Calculated properties

crystal & space group & case & observed & theory & result \\
\hline
MoWTe4 & - & isolated sheet & - & hybrid DFT (HSE06) & VBM depth below vacuum 5.11 eV \\
In4SbAs3 & P-43m & - & - & MACE-MPA-0 (machine-learned potential) & formation energy per atom -0.20 eV per atom \\
HfZrTi2O8 & P-4m2 & -2.4% biaxial strain in the (110) plane & - & DFT (PBE) & calculated energy gap 2.21 eV \\
orthorhombic VTaTi2Si4 & Pmmm & - & - & MS2 & density of electronic states g(E) within roughly 0.2 eV on either side of the Fermi level 0.501 states/eV per atom \\
NaCl-type tin(II) selenide & - & - & a = 5.99 Å (NaCl type, 298 K); SnSe (orthorhombic, Pnma): density 6.19 g/cm³ & DFT (PBE) & ρ 5.925 g cm⁻³; mean distance to the closest neighbouring atom 3.026 angstrom; a 6.051 angstrom; avg. NN distance at the Sn site (6 neighbors) 3.026 angstrom \\
monoclinic C11Si & Cm & - & - & hybrid DFT (HSE06) & calculated E_g (direct) 3.574 eV \\
Zr2SnTeS2Se3 & - & isolated sheet & - & DFT (r2SCAN) & VBM depth below vacuum 5.59 eV \\
monoclinic Zr4GeSb7 & Pm & +1.6% (001) biaxial strain & - & DFT (r2SCAN) & density of electronic states g(E) within roughly 0.4 eV on either side of the Fermi level 0.291 states/eV per atom; energy relative to the unstrained structure 7.127 meV/atom; mean in-plane stress (negative in compression) 2.948 GPa \\